Formula; Space group; Functional; E_f [eV/atom]
Cd2Mg3ZnS2Se4; P1; PET-MAD-S 1.6+D3(BJ) (machine-learned potential); -1.18
SrNa2SiSSe3; Cm; MACE-MPA-0 (machine-learned potential); -1.18